Simulation summary

Crystal & Space group & Theory & Remark & Highest zone-center phonon frequency [cm-1] \\
\hline
Ag$_{2}$CuF$_{4}$ & C2/m & r²SCAN & has imaginary modes; without LO-TO splitting & 594 \\
Ag$_{3}$Mn$_{3}$TiS$_{8}$ & R$\bar{3}$m & r²SCAN & without LO-TO splitting & 309 \\
Gd$_{2}$ZnO$_{4}$ & C2/m & r²SCAN & without LO-TO splitting & 683 \\
Mg$_{2}$Sn$_{3}$O$_{8}$ & P6$_{3}$mc & r²SCAN & without LO-TO splitting & 675 \\
La4Ti3O12 & R-3 & r²SCAN & without LO-TO splitting & 756 \\
C18H20CoN4O6 & P-1 & r2SCAN+rVV10 & without LO-TO splitting & 3532 \\
WRh$_{3}$ & P6$_{3}$/mmc & r²SCAN & without LO-TO splitting & 250 \\
UO$_{2}$(O$_{2}$)·4H$_{2}$O & C2/c & r2SCAN+rVV10 & without LO-TO splitting & 3519 \\